Computed values

## baddeleyite (zirconium(IV) oxide), Mo replacing Zr, defect charge +1, electron spin 1/2, point symmetry ~C1
DD-PBE0 on HSE06 geometries results
total spin population on the Mo atoms: 0.81 electrons
total spin population on the O atoms: 0.16 electrons
total spin population on the Zr atoms: 0.03 electrons